Calculated properties

1. isolated Zr adatom on Mo(100): RPBE (remark: the same calculation in r2SCAN+rVV10 missed its lab check on barriers) ΔE_hop, easy direction 0.807 eV